Computed values

With r2SCAN+rVV10, we obtain for the band of the rock of AsH2 bonded to Si (one mode per cell) at the reacting site after the step AsH3(g) → AsH2* + H* (at the two atoms of one dimer (bare Si and bare Si)) on bare silicon (001) surface with a 2×1 reconstruction (simulation cell of 2.4 nm²) (remark: the product may have lower forms) a wave number (harmonic) of 638 cm⁻¹ and a ν̃_harm with H replaced by ²H of 467 cm⁻¹.
With PBEsol at r2SCAN's lattice, we obtain for a complex of substitutional carbon on the oxygen site and substitutional scandium on the hafnium site in monoclinic hafnium oxide (charge +3, at a 3-fold site of O, C1 symmetry, local vibrational mode: the 2nd highest of 3, an asymmetric O-C-O stretch) (remark: its lab check passed, but had no case like this) a wave number within the harmonic approximation of 1047 cm⁻¹.
Calculations on the band of the O-H stretch of hydrogen-bonded OH bonded to two Al (one mode per cell) at the reacting site before the step O-H* + MoF6 → O-MoF5* + HF on hydroxylated α-Al2O3(0001), with 15.3 bridging OH per nm² (1.4 nm² cell) with rev-vdW-DF2 (remark: such values missed their lab check in r2SCAN+rVV10) yield a wave number (harmonic) of 3429 cm⁻¹.
With r2SCAN+rVV10, we obtain for the band of the Si-H stretch of SiH bonded to three O (8 modes per cell) on α-cristobalite SiO2(101) with 4.9 Si-H per nm² (1.6 nm² cell) (remark: such values missed their lab check in r2SCAN+rVV10) an intensity-weighted band center in the harmonic approximation of 2298 cm⁻¹, a ν_anh (Morse estimate) of 2221 cm⁻¹ and a ν̃_harm with H replaced by ²H of 1654 cm⁻¹.